GaN(0001)A (P6₃mc)/MoS₂(0001) (R3m)
functional: r²SCAN+rVV10 with HSE06 band edges
valence band lineup (GaN measured from MoS₂): -2.01 eV
conduction band lineup (GaN measured from MoS₂): -0.219 eV

LiBr(100) (Fm-3m)/MgSc₂S₄(100) (Fd-3m)
functional: r²SCAN+rVV10 with HSE06 band edges
valence band lineup (LiBr measured from MgSc₂S₄): -0.131 eV
conduction band lineup (LiBr measured from MgSc₂S₄): 3.39 eV